Simulation summary

[HSE06] Br2 Cl1 Li3 (space group P-3m1, trigonal): calculated least direct gap = 6.29 eV